DFT-LDA gives TiNbRu2 (space group P4/mmm) a mean density of states in a window of roughly ±0.2 eV centred on E_F of 0.765 states/eV per atom and an average electron speed at the Fermi level of 3.504 10⁵ m/s.

PET-OMat-S (machine-learned potential) gives ScTaFe3Pt3 (space group P-4m2) a compression modulus of 118 GPa.

DFT (PBEsol) predicts that Pb2TiNbO6 (space group P4/mmm) (-1.5% uniaxial strain along [110]) (remark: doubtful) has an elastic strain energy of 1.441 meV atom⁻¹.

DFT (PBE) gives Ga2Al3As5 (space group I-4m2) (-0.8% biaxial strain in the (001) plane) (remark: doubtful) a low-frequency dielectric constant of 13.4.

DFT (PBEsol) predicts that AgAsO2 (space group C2) (+0.5% uniaxial strain along [001]) has a cell parameter a of 9.259 Å, a cell parameter along the b axis of 4.448 Å, a length of lattice vector c of 6.729 Å, a density of 5.489 g cm⁻³, a mean nearest-neighbor separation of 1.897 Å and a shortest Ag–neighbor distance in the first coordination shell of 2.289 Å.

vdW-DF-cx predicts that Zr3Mo3GaSn (space group R3) has a mean density of states in a window of roughly ±0.2 eV centred on E_F of 1.112 states/eV per atom.

PBE+D3(BJ) gives WZrS2Te2 (space group Pm) a cell parameter a of 6.160 Å, a cell parameter along the b axis of 3.403 Å, a length of lattice vector c of 13.49 Å, a density of 7.027 g cm⁻³, a mean nearest-neighbor separation of 2.585 Å and a cell angle beta (conventional cell) of 96.55 °.

SevenNet-l3i5 (machine-learned potential) predicts that a two-dimensional structure of Sn3Se5S (+3% biaxial strain in its plane) has an elastic strain energy of 12.56 meV atom⁻¹ and an average in-plane stress (tensile positive) of 1.426 N/m.